Simulation summary

* YGe3 [Pm-3m]: HSE06 (remark: doubtful) average electron speed at the Fermi level 7.716 10⁵ m/s
* Nb2MoZn [P4/mmm], -2.25% uniaxial strain along [110]: PBEsol (remark: doubtful) average electron speed at the Fermi level 4.237 10⁵ m/s
* HfSi [Cmcm]: vdW-DF3-opt2 (remark: doubtful) average electron speed at the Fermi level 5.230 10⁵ m/s
* InZn2Sn [Fm-3m]: AM05 (remark: doubtful) average electron speed at the Fermi level 9.956 10⁵ m/s
* AgMgSn [I4mm], on the lattice of AgInSn: HSE06 (remark: doubtful) average electron speed at the Fermi level 10.12 10⁵ m/s
* SnCoGe [F-43m]: r²SCAN (remark: doubtful) average electron speed at the Fermi level 6.007 10⁵ m/s
* AuGeAs2 [C2/m], at 20 GPa: r2SCAN+SOC (remark: doubtful) average electron speed at the Fermi level 10.00 10⁵ m/s
* AuSnSb2 [Cmmm], at 2 GPa: TM average electron speed at the Fermi level 9.503 10⁵ m/s
* MgZr2Ti [P4/mmm]: OFR2 (remark: doubtful) average electron speed at the Fermi level 2.676 10⁵ m/s
* ZrGa2 [P6/mmm], +3% shear strain between [0001] and [11-20]: LDA (remark: doubtful) average electron speed at the Fermi level 4.743 10⁵ m/s
* Au3Cd [Pm-3m]: r2SCAN+rVV10+SOC (remark: doubtful) average electron speed at the Fermi level 10.97 10⁵ m/s
* WC [Fm-3m], on the lattice of TiC: SCAN (remark: doubtful) average electron speed at the Fermi level 7.970 10⁵ m/s
* Mg3Ca [Pm-3m], on the lattice of Mg3Y: r²SCAN (remark: doubtful) average electron speed at the Fermi level 7.778 10⁵ m/s
* RhPt3 [P4/mmm]: PBEsol+SOC (remark: doubtful) average electron speed at the Fermi level 2.824 10⁵ m/s
* ZrInSi2 [P4/mmm]: PBEsol (remark: doubtful) average electron speed at the Fermi level 6.081 10⁵ m/s
* BaNi [P63/mmc]: HSE06 (remark: doubtful) average electron speed at the Fermi level 4.439 10⁵ m/s
* MgAl [Cmcm]: LDA (remark: doubtful) average electron speed at the Fermi level 9.839 10⁵ m/s
* LaYAl2 [P4/mmm]: LDA (VWN) (remark: doubtful) average electron speed at the Fermi level 4.238 10⁵ m/s
* BaCu3 [R-3m]: PBEsol (remark: doubtful) average electron speed at the Fermi level 4.371 10⁵ m/s
* Ca2Au [I4/mmm], on the lattice of Ca2Rh: HISS average electron speed at the Fermi level 5.948 10⁵ m/s
* Mn2AlGe [I4mm], +1% uniaxial strain along [110]: r²SCAN average electron speed at the Fermi level 2.063 10⁵ m/s, E_strained − E_unstrained 1.047 meV atom⁻¹, applied uniaxial stress (σ > 0 for tension) 2.576 GPa
* ScZrRuCu [F-43m]: sX-LDA (remark: doubtful) average electron speed at the Fermi level 5.269 10⁵ m/s
* SrLa [P4/nmm], on the lattice of CaLa: revTPSS (remark: doubtful) average electron speed at the Fermi level 1.929 10⁵ m/s
* Ti [P6/mmm]: vdW-DF-cx average electron speed at the Fermi level 2.230 10⁵ m/s
* Mg2ScZn [P4mm]: WC (remark: doubtful) average electron speed at the Fermi level 3.873 10⁵ m/s
* ZrZnSb2 [Amm2]: LDA (remark: doubtful) average electron speed at the Fermi level 5.146 10⁵ m/s
* AlLa2Y [I-4m2]: WC average electron speed at the Fermi level 2.641 10⁵ m/s
* ZrSe [P63/mmc]: OFR2 (remark: doubtful) average electron speed at the Fermi level 3.749 10⁵ m/s
* VAgAl2 [P4/mmm]: r2SCAN+D3(BJ)-ATM (remark: doubtful) average electron speed at the Fermi level 4.115 10⁵ m/s
* IrPt3 [Pm-3m], on the lattice of IrRh3: BLYP (remark: doubtful) average electron speed at the Fermi level 3.947 10⁵ m/s
* AuPAs [P3m1]: r2SCAN+SOC (remark: doubtful) average electron speed at the Fermi level 10.21 10⁵ m/s
* SrCaAg2 [P4/mmm]: TPSS (remark: doubtful: the k-mesh, or the interpolation on it, may be too coarse) average electron speed at the Fermi level 5.033 10⁵ m/s